[HSE06 ΔSCF on r2SCAN geometries] indium monophosphide, Cd_In-P_In, charge +1, atom: P with 4 P at 2.21 to 2.25 Å, part of the defect (remark: such values missed their lab check, which had only other elements; one k-point can split like atoms by about 0.3 eV): P 2p BE shift vs. pristine crystal = 3.55 eV
[HSE06 ΔSCF on r2SCAN geometries] beta-trisilicon tetranitride, P_Si-Ti_Si, charge +1, atom: P with 4 N at 1.62 to 1.67 Å, part of the defect (remark: such values missed their lab check, which had only other elements): P 2p BE shift referenced to the phosphorus-on-silicon defect with charge +1 = -0.21 eV
[r2SCAN ΔSCF] gallium monophosphide, Li_Ga, charge -2, atom: P with 3 Ga at 2.31 Å and 1 Li at 2.35 Å, 2.3 Å from the defect (remark: such values missed their lab check, which had only other elements; one k-point can split like atoms by about 0.3 eV): P 2p BE shift vs. pristine crystal = -1.32 eV, initial-state P 2p binding-energy shift with respect to the pristine crystal = -1.40 eV, final-state term of the P 2p CLS (referenced to the defect-free bulk) = 0.08 eV
[HSE06 ΔSCF on r2SCAN geometries] zinc-blende Si0.5Ge0.5, Ga_Si-P_Ge, an ordered alloy, charge 0, atom: P with 3 Si at 2.33 Å and 1 Ga at 2.44 Å, part of the defect (remark: such values missed their lab check, which had only other elements; one k-point can split like atoms by about 0.3 eV): P 2p BE shift referenced to the phosphorus-on-germanium defect with charge +1 = -0.69 eV
[PBEsol ΔSCF on r2SCAN geometries] zircon-type hafnium(IV) silicate, P_Si-Si_Hf, charge +1, atom: P with 4 O at 1.51 to 1.56 Å, part of the defect (remark: such values missed their lab check, which had only other elements): P 2p BE shift referenced to the phosphorus-on-silicon defect with charge +1 = -0.57 eV